Calculated properties

| Compound | Space group | System | Theory | Remark | Result |
|---|---|---|---|---|---|
| Hf2Rh2AsP | P-4m2 | - | PBEsol+DMFT | - | calculated Eg 0.66 eV |
| Ga2Pd2ScBa | P-3m1 | - | HSE06 hybrid DFT | - | calculated Eg 0.00 eV |
| PtSrAs | I41md | - | PET-MAD-S 1.6 (machine-learned potential) | - | energy relative to the P63/mmc phase -12.96 meV per atom |
| Zn4MgS2Se3 | R3m | - | DFT (PBEsol) | - | average volume per atom 21.8 Å³ per atom |
| SiGe7 | P-4m2 | -3% uniaxial strain along [110] | GFN1-xTB (tight binding) | - | average volume per atom 23.8 Å³ per atom |
| ZnNiGe | P4/nmm | - | SG4 | - | electronic density of states near the Fermi level (within about 0.2 eV) 0.539 states/eV per atom |
| RhZrTa4 | P4/mmm | - | HSE06 hybrid DFT | - | minimum optical phonon frequency ω_min at the Γ point (imaginary modes negative) 68.10 cm^-1 |
| GaAg3La | Cm | - | PET-OMat-S (machine-learned potential) | - | average volume per atom 21.8 Å³ per atom |
| Zn2GeSiSb4 | I-42m | - | r2SCAN meta-GGA | without LO-TO splitting | highest Γ-point phonon frequency 341 cm^-1 |
| ordered In0.75Al0.25As | R3m | - | GW (G₀W₀@r²SCAN) | - | calculated minimum direct energy gap 0.875 eV |
| spinel Ni2GeO4 | - | at 4 GPa | PBEsol+DMFT | - | long-time d-shell moment in the paramagnet (maximum over sites) 1.869 μB; instantaneous d-shell moment (maximum over sites) 1.904 μB |
| Sc4GeO8 | C2/m | - | DFT (PBEsol) | - | static εr 15.6 |
| GaZnAgTi | P4mm | - | optB86b-vdW | - | average volume per atom 15.6 Å³ per atom |
| ordered Ga0.5Al0.5N | R3m | - | HSE06 hybrid DFT | - | calculated Eg 3.89 eV |
| BeBaAsH | P3m1 | - | PBEsol+D3(BJ) | - | hole conductivity effective mass (directional harmonic mean) 1.835 m_0 |
| In2Ag2TeS3 | C2 | - | HSE12s | - | calculated minimum direct energy gap 1.395 eV |
| SnCoCuAu | P3m1 | at 5 GPa | HSE06 hybrid DFT | - | calculated Eg 0.00 eV |
| Pt5Ag | Cmmm | - | BLYP | - | average volume per atom 17.0 Å³ per atom |
| Pt3MgO6 | Cmmm | - | DFT (PBEsol) | - | incompressibility 210 GPa |
| HgBeGeTe4 | I-4 | - | mBEEF | - | calculated Eg 0.61 eV |
| BaPbCdO2Br2 | Cm | - | SevenNet-l3i5 (machine-learned potential) | - | minimum optical phonon frequency ω_min at the Γ point (imaginary modes negative) 47.56 cm^-1 |
| ordered Sr0.5Ca0.5O | I41/amd | - | DFT (PBEsol) | without LO-TO splitting | highest Γ-point phonon frequency 348 cm^-1 |
| CuZrGe | P63/mmc | - | SOGGA | - | enthalpy of formation -0.65 eV atom⁻¹ |
| NaLiBaSnO4 | I-4 | - | MACE-MPA-0+D3(BJ) (machine-learned potential) | - | incompressibility 69 GPa |
| Ti2ScB4 | Immm | - | r2SCAN meta-GGA | - | electrical resistivity at 300 K 15.8 μΩ-cm |
| BaMgS2O8 | R-3 | +2.4% biaxial strain in the (10-10) plane | r2SCAN meta-GGA | - | strain energy 4.770 meV per atom; average in-plane stress (tensile positive) 2.408 GPa |
| PdBe2O4 | Cmmm | - | r²SCAN+D3(BJ) | - | minimum optical phonon frequency ω_min at the Γ point (imaginary modes negative) -400.5 cm^-1; ε∞ (isotropic average) 5.473; orientationally averaged refractive index in the long-wavelength limit 2.339 |
| GaBP2 | P3m1 | +3% equibiaxial strain in (0001), other strain components zero | PET-OMAD-S+D3(BJ) (machine-learned potential) | - | strain energy 20.91 meV per atom; average in-plane stress (tensile positive) 6.942 GPa |
| ZnPtAgSc | F-43m | - | DFT-LDA | without LO-TO splitting | highest Γ-point phonon frequency 249 cm^-1 |
| Zn3Pb3Te4Se2 | P1 | - | optB88-vdW | - | enthalpy of formation -0.27 eV atom⁻¹ |
| Bi2Cd2RbCs | P4mm | same cell size and shape as CsRbMg2Bi2 | DFT (PBEsol) | - | electronic density of states near the Fermi level (within about 0.2 eV) 0.121 states/eV per atom |
| BiLi4RbCsSb | Pmm2 | - | HSE06 hybrid DFT | - | mixing energy relative to CsRbLi4Sb2 and CsRbLi4Bi2 in the Pmm2 structure 0.262 meV per atom; hole conductivity effective mass (directional harmonic mean) 0.311 m_0 |